Calculated properties

1. iron titanium arsenide (FeTiAs) (space group P-62m): PBEsol+DMFT computed E_g 0.00 eV